Simulation summary

At the LAK on r²SCAN geometries level, an O atom (bonded to 1 In and 3 Zn at 1.94 to 2.11 Å) in amorphous In-Zn oxide (In:Zn = 1:3) (defect-free, quenched sample 5) (remark: such values missed their lab check; a learned potential made the glass) shows a quadrupole coupling C_Q of ¹⁷O of -0.56 MHz. At the level of a mean-field microkinetic model on r²SCAN+rVV10//rev-vdW-DF2 (worse than guessing on published processes), thermal ALD of Ru on Ru(0001) from Ru(dmpd)2, then H2 (doses: 10 Pa for 2 s then 100 Pa for 10 s, with 5 s purges, dmpd: 2,4-dimethylpentadienyl) (remark: this model missed its lab check; the model has no sink for the precursor's carbon, so any that stays limits growth; self-limited growth) shows a net Ru growth per cycle (300 °C) of 0.95 atoms/nm² and a net Ru growth per cycle (400 °C) of 0.97 atoms/nm².